First-principles data

Q: What does TASK give for interstitial H near the interface of amorphous Al2O3 on amorphous InGa3Zn2O8 (0.6 Å into the amorphous InGa3Zn2O8 from interface 1, bonded to 1 O at charge +1, bonded to 1 Ga + 1 Zn at charge -1) (remark: one site in one model; one charge is only metastable; the glass itself may hold the carrier; its depth differs with its charge; the same calculation in HSE06 missed its lab check)?
A: The ε(+1/-1) − E_VBM, a-InGa3Zn2O8 is 2.91 eV.

Task: estimate the HISS result for O vacancy decorated with 2 H atoms near the amorphous HfO2/amorphous InGa3Zn2O8 interface (within non-crystalline InGa3Zn2O8, 1.4 Å from interface no. 1) (remark: one site in one model; a metastable level in HSE06; the passivant doesn't stay bonded at the defect; includes a wider rearrangement of the stack; the same calculation in HSE06 missed its lab check).
Answer: ε(+3/+2) − E_VBM, a-InGa3Zn2O8 1.40 eV and ε(+1/0) − E_VBM, a-InGa3Zn2O8 2.72 eV